formula & symmetry & system & measured & theory & remark & result \\
\hline
Ti4AgAl5 & P4/mmm & - & - & r2SCAN & - & power reflection coefficient at 589 nm 51.42 %; index of refraction n for 589 nm light 3.118; 589 nm extinction coefficient 2.952; index of refraction n for 193 nm light 1.561; 193 nm extinction coefficient 2.611 \\
c-TiS₂ & - & shear strain of +3.38% between the [001] and [110] directions & unstrained TiS2 (P-3m1): refractive index 3.7 & rSCAN & - & power reflection coefficient at 589 nm 42.78 %; index of refraction n for 589 nm light 2.595; 589 nm extinction coefficient 2.284; index of refraction n for 193 nm light 1.000; 193 nm extinction coefficient 1.796 \\
Ga₃Al₃N₅P & Pmm2, No. 25 & ε_[010] = -1%, uniaxial & - & PBEsol & - & power reflection coefficient at 589 nm 18.56 %; index of refraction n for 589 nm light 2.509; 589 nm extinction coefficient 0.102; index of refraction n for 193 nm light 2.478; 193 nm extinction coefficient 1.933 \\
Ag2WBr6 & R-3 & -0.75% biaxial strain in the (0001) plane & - & rev-vdW-DF2 & - & power reflection coefficient at 589 nm 15.05 %; index of refraction n for 589 nm light 2.068; 589 nm extinction coefficient 0.570; index of refraction n for 193 nm light 2.308; 193 nm extinction coefficient 1.279 \\
H₄Pb₂CuO₄Cl₂ & P4mm, No. 99 & - & refractive index 1.98 (diaboleite, single crystal) & PBEsol & - & power reflection coefficient at 589 nm 15.25 %; index of refraction n for 589 nm light 2.281; 589 nm extinction coefficient 0.025; index of refraction n for 193 nm light 2.041; 193 nm extinction coefficient 1.536 \\
tetragonal InTe & - & - & - & PBEsol & - & power reflection coefficient at 589 nm 53.80 %; index of refraction n for 589 nm light 5.201; 589 nm extinction coefficient 2.565; index of refraction n for 193 nm light 0.852; 193 nm extinction coefficient 2.112 \\
A15 Mo3Si & Pm-3n & -3% biaxial strain in the (001) plane & - & r2SCAN & - & power reflection coefficient at 589 nm 58.05 %; index of refraction n for 589 nm light 4.315; 589 nm extinction coefficient 3.590; index of refraction n for 193 nm light 1.783; 193 nm extinction coefficient 2.655 \\
Cr₄Mo₃ & C2/m, No. 12 & - & - & MS2 & - & power reflection coefficient at 589 nm 63.37 %; index of refraction n for 589 nm light 4.085; 589 nm extinction coefficient 4.331; index of refraction n for 193 nm light 0.747; 193 nm extinction coefficient 2.940 \\
Ir₂HgGa & Fm3̄m, No. 225 & - & - & LAK & doubtful & power reflection coefficient at 589 nm 48.94 %; index of refraction n for 589 nm light 2.588; 589 nm extinction coefficient 2.721 \\
MnS₂ & Fmm2, No. 42 & - & MnS2 (hauerite, Pa-3): refractive index 2.69 (single crystal, at 671 nm, lithium light) & rev-vdW-DF2 & doubtful: it relaxed to a cell whose proportions differ from the given one's by over 8% & power reflection coefficient at 589 nm 48.91 %; index of refraction n for 589 nm light 3.837; 589 nm extinction coefficient 2.577; index of refraction n for 193 nm light 1.107; 193 nm extinction coefficient 1.559 \\
ordered Ga₁.₅Al₀.₅NSb & Pm, No. 6 & - & - & r2SCAN & - & power reflection coefficient at 589 nm 49.70 %; index of refraction n for 589 nm light 2.194; 589 nm extinction coefficient 2.691; index of refraction n for 193 nm light 1.381; 193 nm extinction coefficient 1.995 \\
Cu10AlPt & P-62m & - & - & PBEsol & - & power reflection coefficient at 589 nm 68.10 %; 589 nm extinction coefficient 3.840; index of refraction n for 193 nm light 1.303; 193 nm extinction coefficient 1.687 \\